free-standing HfO2 slab (parent phase: polar orthorhombic Pca21, orientation: (110), cation layers: 8), polar axis c, with 1 × (O replaced by 2 F) on each face per 36 Å² cell
functional: r2SCAN+rVV10
remark: not checked against measurements
surface stress along the 5.04 Å cell edge (tensile positive): -1.60 N/m
surface stress perpendicular to the 5.04 Å cell edge (tensile positive): 1.22 N/m
magnitude of the shear component of the surface stress along the 5.04 Å axis: 0.01 N/m

clean RuAl(110), intact adsorbed C2H4, coverage 1.00 per nm²
functional: r2SCAN on r2SCAN+rVV10 geometries
post-adsorption work function φ: 4.40 eV

a-InGaZnO4 obtained at a quenching rate of 270 K ps⁻¹, Zn atom (bonded to 5 O; 2.50 Å from the defect) at interstitial H (charge -1; as H on metal; nearest metals In at 1.8 Å, Zn at 2.0 Å, Zn at 2.5 Å, Ga at 3.2 Å and Zn at 3.2 Å)
functional: r²SCAN
remark: not checked against measurements; a learned potential made the glass; usually not the lowest form at this charge; includes a lasting rearrangement of the glass; without the cell's charged background, about 0.2 eV higher per unit of positive charge; with the core hole its sign may differ
initial-state Zn 1s core-level shift (CLS) from the mean Zn binding energy in the defect-free film: -0.65 eV
ΔEB(Zn 1s, initial state) with respect to the same site in the defect-free cell: -0.56 eV

loss of one H atom from adsorbed SiH3Cl to the surface, forming SiH2Cl* and H*, on Si-terminated NiSi2(111)
functional: RPBE//rev-vdW-DF2
remark: the reactant is unbound in this method, so this means little
Ea from the adsorbed reactant: 0.62 eV

I-for-Te substitution in a freestanding 2H-phase MoTe2 monolayer
functional: HSE
remark: such values missed their lab check
E(+/0) - E_VBM: 0.84 eV
E_CBM - E(+/0): 0.73 eV
(+1/0) transition level referenced to vacuum: -4.38 eV
E(0/−) - E_VBM: 1.41 eV
E_CBM - E(0/−): 0.16 eV
(0/-1) transition level referenced to vacuum: -3.81 eV

a-SiCN:H with 39 at.% H (modeled as Si36N22C28H54), one CO molecule, at one cell's bottleneck, centred 2 Å from the nearest atom of the undisturbed glass, closest contact C to H 2.14 Å, at the transition state
functional: r2SCAN+rVV10
remark: the glass is a bond-switching model; for the intact gas, which may also react with the glass
ω_harm of the guest (highest mode, fixed host): 2120 cm-1
2nd highest harmonic frequency of the guest (host atoms fixed): 230 cm-1
3rd highest harmonic vibrational wavenumber of the guest in the rigid glass: 200 cm-1
4th highest harmonic vibrational wavenumber of the guest in the rigid glass: 200 cm-1
5th highest harmonic vibrational wavenumber of the guest in the rigid glass: 120 cm-1

CH3C/Mo(321), 1.11 nm² cell
functional: rev-vdW-DF2
remark: a forced packing, past saturation
ΔEf per adsorbate at 13.5 nm^-2 vs. CH4(g) and H2(g), mean: 2.27 eV

a-Si3N4 surface bearing 4.3 NH2 groups and 4.3 NH groups per nm², reaction N-H* + Hf(OiPr)4 → N-Hf(OiPr)3* + iPrOH (Hf(OiPr)4 = tetraisopropoxohafnium) at a full inhibitor layer of acetic acid (bound by AcOH + NH2* → C2H3O2* + NH3; 4.3 per nm²), less one molecule per cell,, 1.16 nm² cell, gas at 10 Pa
functional: transition-state theory on optB88-vdW//r2SCAN+rVV10
remark: not checked against measurements; its edge-sharing tetrahedra may be unusually reactive; one patch of a glass that a learned potential made; the slab has a lower form; with estimated vibrations
base-10 logarithm of the reverse rate coefficient in s⁻¹ at 250 °C: 9.9
log10 γ (γ = reaction probability per collision) at 250 °C: -5.3

Ir_Si in NiSi(111) (Ni/Si-terminated, site depth 4.9 Å), axes b < a < c
functional: RPBE on rescaled rev-vdW-DF2 geometries
remark: the same calculation in rev-vdW-DF2 missed its lab check on pure metals
substitution energy E_sub (Ir on the Si site, elemental solid reference states): 1.90 eV

Nb in Im-3m, Mn migration by the vacancy mechanism, path: the lowest for long-range travel, on Nb's site, paired with a vacancy of Nb
functional: GGA-PBEsol
remark: this method makes the host too soft in shear; an unconfirmed saddle; this method missed its lab check
migration barrier at a hydrostatic volumetric strain of -1.5%: 1.467 eV
migration barrier at a hydrostatic volumetric strain of +1.5%: 1.323 eV
migration energy at -2% biaxial strain in the (110) plane for the most favorable orientation: 1.365 eV
migration energy at +2% biaxial strain in the (110) plane for the most favorable orientation: 1.317 eV
migration energy at -1% strain under uniaxial stress along [100], most favorable orientation: 1.406 eV
migration energy at +1% strain under uniaxial stress along [100], most favorable orientation: 1.383 eV

clean (2 × 1) Ge(001) surface, band of the bend of GeH bonded to three Ge (2 modes per cell) at the reacting site after the step Si2H6(g) → Si2H5* + H* (at neighbouring atoms of two dimers in one row (bare Ge and bare Ge)), 2.6 nm² cell
functional: r2SCAN+rVV10
remark: not checked against measurements; this method's intensities are noisy on Si and Ge, and weak ones by twofold or more; the product may have lower forms
out-of-plane IR intensity per cell: 0.1 km/mol

isolated neutral Ti–Mo atom pair, lowest electronic state found, relative to the separate atoms
functional: scalar-relativistic PBE0
remark: not checked against measurements
potential energy of interaction with the atoms 0.6 Å apart: 894.4 eV
potential energy of interaction with the atoms 0.7 Å apart: 523.2 eV
potential energy of interaction with the atoms 0.8 Å apart: 299.0 eV
potential energy of interaction with the atoms 0.9 Å apart: 172.8 eV
potential energy of interaction with the atoms 1 Å apart: 101.4 eV
potential energy of interaction with the atoms 1.1 Å apart: 59.67 eV